DFT results

r²SCAN+D3(BJ) predicts that CsLiZnSe2 [I-4m2] has a lowest optical phonon at the zone centre (negative if imaginary) of 62.61 cm⁻¹, a mean electronic relative permittivity of 4.761, a long-wavelength refractive index (mean over directions) of 2.182 and a birefringence (extraordinary less ordinary index) of -0.145.
PET-MAD-S 1.6 (machine-learned potential) gives hexagonal Ca-Pd-Ga compound CaPd₂Ga₃ [P6/mmm] a lowest optical phonon at the zone centre (negative if imaginary) of 43.52 cm⁻¹.